With DFT-r2SCAN, we obtain for rhombohedral Cl1 La2 N1 (R3̄m, rhombohedral) a real part of the dielectric constant at a wavelength of 633 nm of -5.2 and an imaginary part of the relative permittivity at 633 nm of 5.2.
Calculations on orthorhombic Si1 Ta1 Zr1 (Pnma, orthorhombic) with DFT-r2SCAN yield a real part of the dielectric constant at a wavelength of 633 nm of 3.7 and an imaginary part of the relative permittivity at 633 nm of 20.
With DFT-r2SCAN, we obtain for cubic Au2 Ca1 Sn1 (Fm3̄m, cubic) a real part of the dielectric constant at a wavelength of 633 nm of -19 and an imaginary part of the relative permittivity at 633 nm of 9.1.
Calculations on hexagonal As1 C2 Ge1 Nb4 (P6̄m2, hexagonal) with DFT-r2SCAN yield a real part of the dielectric constant at a wavelength of 633 nm of -1.1 and an imaginary part of the relative permittivity at 633 nm of 18.
With DFT-r2SCAN, we obtain for orthorhombic B3 Cu2 Ir4 (Amm2, orthorhombic) a real part of the dielectric constant at a wavelength of 633 nm of 5.5 and an imaginary part of the relative permittivity at 633 nm of 17.
Calculations on ThScZn2Ga2 (P-3m1) with DFT-r2SCAN yield a real part of the dielectric constant at a wavelength of 633 nm of -1.5 and an imaginary part of the relative permittivity at 633 nm of 24.
With DFT-r2SCAN, we obtain for ZrFe4Ni (F-43m) a real part of the dielectric constant at a wavelength of 633 nm of -9.0 and an imaginary part of the relative permittivity at 633 nm of 30.
With DFT-r2SCAN, we obtain for tetragonal Cu1 Mg3 Pt12 (P4/mmm, tetragonal) a real part of the dielectric constant at a wavelength of 633 nm of -14 and an imaginary part of the relative permittivity at 633 nm of 22.
Calculations on ScHf2Zn2 (Cmcm) with DFT-r2SCAN yield a real part of the dielectric constant at a wavelength of 633 nm of 3.4 and an imaginary part of the relative permittivity at 633 nm of 23.
With DFT-r2SCAN, we obtain for tetragonal Mg1 Pd9 Ta2 (P4/mmm, tetragonal) a real part of the dielectric constant at a wavelength of 633 nm of 14 and an imaginary part of the relative permittivity at 633 nm of 39.
With DFT-r2SCAN, we obtain for tetragonal Au3 V2 (P4/nmm, tetragonal) a real part of the dielectric constant at a wavelength of 633 nm of 8.3 and an imaginary part of the relative permittivity at 633 nm of 20.
With r²SCAN+rVV10, we obtain for orthorhombic Ag1 Ge1 Te2 (Pmn2₁, orthorhombic) a real part of the dielectric constant at a wavelength of 633 nm of 6.9 and an imaginary part of the relative permittivity at 633 nm of 7.7.
Calculations on orthorhombic Ba2 Ge1 Pt1 (Amm2, orthorhombic) with DFT-r2SCAN yield a real part of the dielectric constant at a wavelength of 633 nm of 5.0 and an imaginary part of the relative permittivity at 633 nm of 8.2.
With DFT-r2SCAN, we obtain for monoclinic In3 La3 Ni2 (C2/m, monoclinic) a real part of the dielectric constant at a wavelength of 633 nm of -1.6 and an imaginary part of the relative permittivity at 633 nm of 21.
Calculations on MoCo2Ru (P4/mmm) with DFT-r2SCAN yield a real part of the dielectric constant at a wavelength of 633 nm of -3.7 and an imaginary part of the relative permittivity at 633 nm of 48.
With DFT-r2SCAN, we obtain for tetragonal Al1 Fe4 Pt5 (P4/mmm, tetragonal) a real part of the dielectric constant at a wavelength of 633 nm of 0.37 and an imaginary part of the relative permittivity at 633 nm of 25.